Calculated properties

ωB97M-V//r2SCAN+rVV10 gives gaseous GaFBr2 (remark: only r2SCAN+rVV10 has a lab check's verdict) a dimerisation energy (per dimer, negative if bound) of -1.64 eV.
r2SCAN+rVV10 predicts that gaseous AlF(C2H5)2 has a dimerisation energy (per dimer, negative if bound) of -2.04 eV.